First-principles data

Task: estimate the phonons alone in r2SCAN, at 300 K result for Ni2InGa (space group Pmm2) (spin-orbit: if heavy).
Answer: phonon contribution to the electrical resistivity at 300 K at the r2SCAN level, with any spin-orbit coupling (SOC) correction included 7.90 micro-ohm cm and conduction-electron mean free path at 300 K calculated with r2SCAN plus any correction for spin-orbit interaction 18.8 nm

Q: What does phonons alone in r2SCAN, at 300 K give for ScZrN2 (space group R-3m) (spin-orbit: if heavy)?
A: The phonon contribution to the electrical resistivity at 300 K at the r2SCAN level, with any spin-orbit coupling (SOC) correction included is 13.47 micro-ohm cm and the conduction-electron mean free path at 300 K calculated with r2SCAN plus any correction for spin-orbit interaction is 8.0 nm.